Computed values

| compound | space group | case | functional | remark | result |
|---|---|---|---|---|---|
| beryllium lithium vanadium oxide (BeLiVO4) | I-4, No. 82 | +0.75% isotropic strain within the (100) plane | DD-RSH-CAM | - | calculated smallest direct gap 7.550 eV |
| Mg3ZnSi2O8 | Cm | +2% uniaxial strain along [001] | TASK | - | calculated smallest direct gap 5.712 eV |
| Sn2SiSe6 | R-3, No. 148 | - | rVV10 | - | volume 25.4 Å³ per atom |
| strontium magnesium bismuth antimonide (Sr2Mg4BiSb3) | Amm2, No. 38 | - | PET-OMAD-S (machine-learned potential) | - | energy of formation -0.65 eV per atom |
| HgZnSSe | P63mc, No. 186 | - | DFT-HSE06 | - | lattice constant a 4.107 Å; lattice constant c 13.41 Å; density 6.390 g/cm³; mean distance to the nearest neighbour 2.430 Å |
| magnesium nickel oxide (MgNiO2) | I41/amd, No. 141 | - | DFT-HSE06 | not the ground state | energy of formation -2.14 eV per atom |
| CdHgSeTe | R3m, No. 160 | - | DFT (LDA) | without LO-TO splitting | top optical phonon 180 cm⁻¹ |
| Pb4CoCuAg2N2 | I4/mmm, No. 139 | - | BEEF-vdW | - | volume 21.4 Å³ per atom |
| tungsten ruthenium nitride (W2RuN) | P-6m2, No. 187 | - | HSEsol | without LO-TO splitting | top optical phonon 549 cm⁻¹ |
| titanium nitride (TiN) | P63/mmc, No. 194 | - | DFT-HSE06 | - | density of states within about 0.2 eV of the Fermi level 0.358 states/eV per atom; mean Fermi velocity 6.657 10⁵ m/s |
| MnP-type NiSi | Pnma, No. 62 | uniaxially strained by +1% along [100] | SevenNet-l3i5 (machine-learned potential) | - | energy relative to the unstrained cell 0.317 meV/atom; uniaxial stress, positive in tension 0.810 GPa |
| PdNiGeSi | Pmn21 | - | DFT-PBEsol | - | shear modulus (Hill average) 65.74 GPa; Young's modulus (Hill average) 173.6 GPa; Poisson's ratio (Hill average) 0.320; longitudinal speed of sound in a polycrystal 5.592 km/s; transverse speed of sound in a polycrystal 2.876 km/s; elastic Debye temperature 398.9 K |
| NaAlO2 | I-42d | - | revTPSS | - | volume 12.3 Å³ per atom |
| Ge2AlTaO6 | Pmm2, No. 25 | - | DFT-HSE06 | doubtful: it includes the strain energy of another functional's geometry | energy of formation -2.10 eV per atom |
| LuIn intermetallic | P4/mmm, No. 123 | - | DFT-r2SCAN | - | calculated band gap 0.00 eV |
| BaAgZn2Ga intermetallic | Imm2, No. 44 | - | DFT-PBEsol | - | bulk modulus 55 GPa |
| In3Al2GaN6 | C2/m | - | PET-OMat-S (machine-learned potential) | - | shear modulus (Hill average) 101.4 GPa; Young's modulus (Hill average) 257.9 GPa; Poisson's ratio (Hill average) 0.272; longitudinal speed of sound in a polycrystal 6.811 km/s; transverse speed of sound in a polycrystal 3.811 km/s; elastic Debye temperature 568.7 K |
| Sc4Ru3In intermetallic | P4/mmm, No. 123 | - | DFT-PBEsol | - | density of states within about 0.2 eV of the Fermi level 0.560 states/eV per atom; shear modulus (Hill average) 53.02 GPa; Young's modulus (Hill average) 140.4 GPa; elastic constant C11 204.6 GPa; elastic constant C12 105.5 GPa; elastic constant C13 99.36 GPa |
| lanthanum scandium copper oxide (LaScCu2O4) | P-3m1, No. 164 | - | DFT-r2SCAN | - | density 5.023 g/cm³; mean distance to the nearest neighbour 1.927 Å; lattice constant a 3.549 Å; lattice constant c 11.36 Å; mean distance from the La site to its 6 nearest neighbours 2.373 Å |
| yttrium indium nitride (YInN2) | Pmn21, No. 31 | - | DFT-PBEsol | - | energy of formation -0.79 eV per atom |
| SrAl2Te4 | I422 | -2.25% biaxial strain in the (001) plane | WC | - | calculated band gap 1.38 eV |
| Ca2Sn4SeS5 | Cmmm | - | DFT-PBEsol | - | volume 23.9 Å³ per atom |
| titanium vanadium carbide (Ti3VC4) | Pm-3m, No. 221 | - | DFT-PBEsol | - | energy of formation -0.82 eV per atom |
| ZrTiGe2Sb2 | P4mm | - | DFT-PBEsol | - | elastic constant C33 223.0 GPa; elastic constant C44 89.42 GPa; Drude plasma energy (mean over directions) 4.015 eV; Drude plasma energy (in the basal plane) 4.657 eV; resistivity times mean free path, ρλ (mean over directions) 18.31 10⁻¹⁶ Ω m²; resistivity times mean free path, ρλ (in the basal plane) 13.67 10⁻¹⁶ Ω m² |